Simulation summary

L12 Al₃Zr in Pm3̄m, (100)-oriented surface, ZrAl termination above 2 Al and, on the other side, 2 Al termination above ZrAl
functional: r2SCAN
mean surface energy: 1.55 J/m²
mean tensile surface stress averaged over directions: 2.2 N/m

La₂CP in P1, (100)-oriented surface, La termination above 2 P and, on the other side, La termination above P and La
functional: r2SCAN
mean surface energy: 0.97 J/m²
mean tensile surface stress averaged over directions: 0.7 N/m

AlPtMn in P6₃/mmc, (0001)-oriented surface, Mn termination above PtAl and, on the other side, PtAl termination above Mn
functional: r2SCAN
mean surface energy: 1.45 J/m²
mean tensile surface stress averaged over directions: 1.4 N/m

CuAg₂AsS₄ in I4̄, (110)-oriented surface, S termination above AgAs and, on the other side, S termination above AgCu
functional: r2SCAN
mean surface energy: 0.43 J/m²
mean tensile surface stress averaged over directions: 0.6 N/m

PbZr₃O in Cmcm, (001)-oriented surface, Zr termination above O and, on the other side, ZrPb termination above Zr
functional: r2SCAN
mean surface energy: 1.48 J/m²
mean tensile surface stress averaged over directions: 3.3 N/m

Pd5SnAs in P4/mmm, (100) surface, ending in Pd3As over Pd2Sn and, on the other side, ending in Pd2Sn over Pd3As
functional: r2SCAN
mean surface energy: 1.20 J/m²
mean tensile surface stress averaged over directions: 1.1 N/m

FeZnAg₂F₇ weberite, (101)-oriented surface, 2 F termination above 2 F and AgZn₂Fe and, on the other side, 2 F termination above F
functional: r²SCAN+U
mean surface energy: 0.65 J/m²
empty surface states below conduction bottom: 0.15 eV
mean tensile surface stress averaged over directions: 0.4 N/m

Zr3TiO in Pm-3m, (100) surface, ending in ZrTi over Zr2O and, on the other side, ending in Zr2O over ZrTi
functional: r2SCAN
mean surface energy: 1.63 J/m²
mean tensile surface stress averaged over directions: 2.3 N/m

GaV₇ in I4/mmm, (110)-oriented surface, 4 V termination above V₃Ga and, on the other side, V₃Ga termination above 4 V
functional: r2SCAN
mean surface energy: 2.35 J/m²
mean tensile surface stress averaged over directions: 1.7 N/m

CdSnSb2 in I-42d, (001) surface, ending in 2 Sb over CdSn and, on the other side, ending in CdSn over 2 Sb
functional: r²SCAN+rVV10
mean surface energy: 0.63 J/m²
mean tensile surface stress averaged over directions: 0.6 N/m

Ni₃O₈ in R3̄, (112̄0)-oriented surface, O termination above Ni₂O₂ and, on the other side, O termination above NiO₂
functional: r2SCAN
mean surface energy: 1.30 J/m²
mean tensile surface stress averaged over directions: 0.6 N/m

RuMg₂LiH₇ in P6₃/mmc, (101̄1)-oriented surface, H (out of MgH₂) termination above MgH (out of MgH₂), Li (out of LiMgH₃) and 2 H and, on the other side, MgH₃ (out of LiMgH₃) termination above H (out of MgH₂), Ru, MgH (out of MgH₂) and LiMgH₃
functional: r2SCAN
mean surface energy: 0.68 J/m²
filled surface states above valence top: 0.34 eV
mean tensile surface stress averaged over directions: 0.5 N/m

AuNi₄Tm in F4̄3m, (110)-oriented surface, TmNi₂Au termination above 2 Ni and, on the other side, 2 Ni termination above TmNi₂Au
functional: r2SCAN
mean surface energy: 1.97 J/m²
mean tensile surface stress averaged over directions: 1.7 N/m

PbTe₂ in Pa3̄, (111)-oriented surface, a half layer of Pb termination above Te
functional: r²SCAN+rVV10
mean surface energy: 0.38 J/m²
empty surface states below conduction bottom: 0.12 eV
mean tensile surface stress averaged over directions: 0.4 N/m

ordered Sn₀.₁₂₅Ge₀.₈₇₅ in P4̄3m, (100)-oriented surface, SnGe termination above 2 Ge and, on the other side, 2 Ge termination above 2 Ge and 2 Ge
functional: r2SCAN
mean surface energy: 0.99 J/m²
mean tensile surface stress averaged over directions: 1.1 N/m

VBa₃O₅ in I4/mcm, (110)-oriented surface, Ba termination above Ba₂O₂ and, on the other side, 2 O termination above Ba₂V₂O₄
functional: r²SCAN+U
mean surface energy: 0.70 J/m²
filled surface states above valence top: 0.60 eV
mean tensile surface stress averaged over directions: 0.7 N/m

MnOF₂ in P2₁/c, (100)-oriented surface, F termination above Mn and, on the other side, O termination above O
functional: r2SCAN
mean surface energy: 0.27 J/m²
filled surface states above valence top: 0.18 eV
mean tensile surface stress averaged over directions: 0.2 N/m

V3As2 in P4/m, (110) surface, ending in 2 As over 2 V and, on the other side, ending in 2 V over 2 As
functional: r2SCAN
mean surface energy: 1.41 J/m²
mean tensile surface stress averaged over directions: -0.6 N/m

Sn5Se7 in C2/m, (100) surface, ending in Sn over Se and Se and, on the other side, ending in Sn over Se
functional: r²SCAN+rVV10
mean surface energy: 0.29 J/m²
mean tensile surface stress averaged over directions: 0.7 N/m

NiHf₄P in P4/mcc, (100)-oriented surface, P termination above Hf and, on the other side, Hf termination above Hf and Ni
functional: r2SCAN
mean surface energy: 2.19 J/m²
mean tensile surface stress averaged over directions: 0.5 N/m

Ta₃TiN₄ in Pm3̄m, (221)-oriented surface, Ta₂N₂ termination above TiTaN₂ and, on the other side, TiTaN₂ termination above Ta₂N₂
functional: r2SCAN
mean surface energy: 2.18 J/m²
mean tensile surface stress averaged over directions: 1.0 N/m

Magnéli phase V5O9 in P-1, (001) surface, ending in O over V2O and, on the other side, ending in O over O and 2 V
functional: r2SCAN
mean surface energy: 1.28 J/m²
mean tensile surface stress averaged over directions: -0.1 N/m

ordered Mg₀.₂₅Cd₀.₅Zn₀.₂₅Se in I4̄, (001)-oriented surface, Mg (out of MgCd) termination above 2 Se and, on the other side, Cd (out of MgCd) termination above 2 Se
functional: r²SCAN+rVV10
mean surface energy: 0.75 J/m²
filled surface states above valence top: 0.61 eV
mean tensile surface stress averaged over directions: -0.4 N/m

Au₄CaSi₂ in Cmmm, (110)-oriented surface, Ca termination above Au and, on the other side, Au termination above Au and Si
functional: r2SCAN
mean surface energy: 0.98 J/m²
mean tensile surface stress averaged over directions: 1.6 N/m

Ni₂LaB₂C in I4/mmm, (001)-oriented surface, B termination above 2 Ni and, on the other side, LaC termination above B
functional: r2SCAN
mean surface energy: 1.84 J/m²
mean tensile surface stress averaged over directions: 2.6 N/m

FeLaGe₃ in I4mm, (101)-oriented surface, a half layer of La termination above Ge
functional: r2SCAN
mean surface energy: 1.16 J/m²
mean tensile surface stress averaged over directions: 1.5 N/m

Zn₃PtCa₄ in Pmm2, (001)-oriented surface, Ca termination above Zn and, on the other side, Ca termination above Pt
functional: r2SCAN
mean surface energy: 0.57 J/m²
mean tensile surface stress averaged over directions: 0.7 N/m

Cr₂Ti in Fd3̄m, (100)-oriented surface, Ti termination above 2 Cr and, on the other side, 2 Cr termination above Ti
functional: r2SCAN
mean surface energy: 3.36 J/m²
mean tensile surface stress averaged over directions: 2.5 N/m

AlPtTi in P6₃/mmc, (0001)-oriented surface, PtAl termination above Ti and, on the other side, Ti termination above PtAl
functional: r2SCAN
mean surface energy: 1.59 J/m²
mean tensile surface stress averaged over directions: 2.1 N/m

VCsF₄ in P2/c, (101̄)-oriented surface, a half layer of Cs₂F₂ termination above 3 F
functional: r²SCAN+U
mean surface energy: 0.48 J/m²
filled surface states above valence top: 0.68 eV
empty surface states below conduction bottom: 0.26 eV
mean tensile surface stress averaged over directions: 0.2 N/m

Ba4TiP4 in P-43n, (100) surface, ending in 4 Ba (out of Ba4P2) over 2 Ba, 2 P, 4 P and 3 Ti and, on the other side, ending in 2 Ba over 2 P (out of Ba4P2), Ti, Ba4P2, 2 Ba, 2 P, 4 P, 2 Ba, 3 Ti, 2 Ba and 6 P
functional: r²SCAN+rVV10
mean surface energy: 0.81 J/m²
empty surface states below conduction bottom: 0.37 eV
mean tensile surface stress averaged over directions: 0.2 N/m

tetragonal ReFeSr₂O₆, (101)-oriented surface, Fe termination above O and, on the other side, O termination above SrO, O and Re
functional: r2SCAN
mean surface energy: 1.11 J/m²
mean tensile surface stress averaged over directions: -1.5 N/m